Formula  Case  Method  Remark  Valence-band offset between Si and amorphous SiO₂, positive when the Si VBM is higher [eV]  ΔE_C = E_C(a-SiO₂) − E_C(Si) [eV]
Si(001) substrate with a SiO₂ overlayer  interface index 2  r2SCAN  one small model of the interface; the same calculation in HSE06 missed its lab check  3.27  2.33